Simulation summary

DFT (PBE) run on 3C-SiC (remark: doubtful: it includes the strain energy of another functional's geometry) finished: relative energy vs. the P3m1 polymorph = 0.21 meV/atom